Calculated properties

When Mg3Hg2Se5 (R3m) is calculated with r2SCAN+rVV10, the reciprocal of the direction-averaged inverse hole effective mass is 0.249 mₑ.

We ran LDA on Al₃In₂AsP₄ (R3m, no. 160) and found that its reciprocal of the direction-averaged inverse hole effective mass is 0.248 mₑ.

When BiMg₂SbO₆ (R3̄, no. 148) is calculated with PBEsol (remark: doubtful), the reciprocal of the direction-averaged inverse hole effective mass is 1.229 mₑ.

We ran rev-vdW-DF2 on K₂Ca₂SbBi (P4mm, no. 99) (remark: doubtful) and found that its reciprocal of the direction-averaged inverse hole effective mass is 2.201 mₑ.

When Sc₂Ag₂S₃Se (C2, no. 5) is calculated with AK13 (remark: doubtful), the reciprocal of the direction-averaged inverse hole effective mass is 1.713 mₑ.

When Ta₃Li₂NaO₆ (Cm, no. 8) is calculated with r2SCAN+rVV10, the reciprocal of the direction-averaged inverse hole effective mass is 0.719 mₑ.

When LuCoH6 (R-3m) is calculated with WC, the reciprocal of the direction-averaged inverse hole effective mass is 0.292 mₑ.

We ran mTASK on AlGa₂P₂As (Imm2, no. 44) and found that its reciprocal of the direction-averaged inverse hole effective mass is 0.267 mₑ.

We ran LDA on SbAsP₆ (R3, no. 146) (remark: doubtful) and found that its reciprocal of the direction-averaged inverse hole effective mass is 0.466 mₑ.

When InMg₂NaSe₄ (I4̄2m, no. 121) is calculated with PBEsol, the reciprocal of the direction-averaged inverse hole effective mass is 0.696 mₑ, the Voigt–Reuss–Hill shear modulus is 10.58 GPa, the modulus of elasticity (Hill average) is 29.09 GPa, the elastic modulus C11 is 52.49 GPa, the elastic modulus C12 is 33.75 GPa and the elastic modulus C13 is 35.52 GPa.

When RbNa2Sc3Te6 (Cm) is calculated with PBEsol, the reciprocal of the direction-averaged inverse hole effective mass is 0.283 mₑ, the Voigt–Reuss–Hill shear modulus is 16.78 GPa, the modulus of elasticity (Hill average) is 43.15 GPa, the Hill-averaged Poisson ratio is 0.286 and the longitudinal wave speed c_L in a polycrystal is 3.438 km s⁻¹.

When Zn₃BeS₄ (P4̄3m, no. 215) is calculated with r2SCAN+D3(BJ), the reciprocal of the direction-averaged inverse hole effective mass is 0.480 mₑ.

We ran PBEsol on HfMnF₆ (R3̄, no. 148) (remark: doubtful) and found that its reciprocal of the direction-averaged inverse hole effective mass is 1.771 mₑ.

We ran LDA on Pb₂Ge₂STe₃ (R3m, no. 160) and found that its reciprocal of the direction-averaged inverse hole effective mass is 0.392 mₑ.

When AgNaTe (F4̄3m, no. 216) is calculated with mTASK, the reciprocal of the direction-averaged inverse hole effective mass is 0.345 mₑ.

We ran LDA on Mg₄S₂SeTe (Cm, no. 8) (remark: doubtful) and found that its reciprocal of the direction-averaged inverse hole effective mass is 0.427 mₑ.